Computed values

CuGeMg (space group Pnma) by r2SCAN+rVV10 -> energy of formation -0.17 eV/atom
CH2N2 (space group P2_1) by r2SCAN meta-GGA -> energy of formation -0.13 eV/atom
HgINa (space group P4/nmm) by r2SCAN+rVV10 -> energy of formation -0.88 eV/atom
N2TaW (space group P-6m2) by r2SCAN meta-GGA -> energy of formation -0.72 eV/atom
CaH6RaRh2 (space group P4/mmm) by r2SCAN meta-GGA -> energy of formation -0.51 eV/atom
CdKSb (space group P2_13) by r2SCAN meta-GGA -> energy of formation -0.45 eV/atom
Tl3AsO4 (thallium(I) arsenate) (space group P6_3) by r2SCAN meta-GGA -> energy of formation -1.19 eV/atom
CsAlMo2O8 (space group P-3m1) by HSE06 hybrid DFT -> energy of formation -2.30 eV/atom
AgGaTe2 (silver gallium telluride) (space group I-42d) by r2SCAN+rVV10 -> energy of formation -0.30 eV/atom; vs measured: formation enthalpy = -119.6 kJ/mol, or -0.3099 eV/atom (298 K, EMF)
LiICl4 (lithium tetrachloroiodate) (space group P4/n) by r2SCAN+D4 -> energy of formation -0.91 eV/atom
La4Ru3 (space group I-43d) by r2SCAN meta-GGA -> energy of formation -0.12 eV/atom
Ag3F2 (space group Immm) by r2SCAN meta-GGA -> energy of formation -0.93 eV/atom
Al6Fe2NaSi3 (space group P6/mmm) by r2SCAN meta-GGA -> energy of formation -0.19 eV/atom
Ac2CsNaO4 (space group P6_3/mmc) by r2SCAN meta-GGA -> energy of formation -2.73 eV/atom
LuAc2CoO6 (space group R-3) by r2SCAN+U -> energy of formation -3.18 eV/atom
Cl7Nb2O (space group P-1) by r2SCAN+D4 -> energy of formation -1.74 eV/atom